When the Mg2 Si2 Te1 Y2 (011̄5) surface [R3̄m] is calculated with RPBE (remark: on (01−15), N next to Y, H to Si and Y), the activation barrier Ea for dissociating gaseous NH₃ on the surface, calculated with the RPBE functional is 0.24 eV, the ΔE‡(NH₃* dissociation, RPBE) is 1.04 eV, the RPBE energy of the NH₃ dissociation transition state relative to the gas-phase molecule and clean surface is 0.24 eV and the RPBE dissociative adsorption energy of NH₃ (adjacent fragments) is -0.18 eV. We ran RPBE on the In13 Sr19 (001) surface [P4/m] (remark: on the In side of (001), N next to Sr, H to In and Sr) and found that its activation barrier Ea for dissociating gaseous NH₃ on the surface, calculated with the RPBE functional is 0.37 eV, its ΔE‡(NH₃* dissociation, RPBE) is 0.89 eV, its RPBE energy of the NH₃ dissociation transition state relative to the gas-phase molecule and clean surface is 0.37 eV and its RPBE dissociative adsorption energy of NH₃ (adjacent fragments) is -0.70 eV.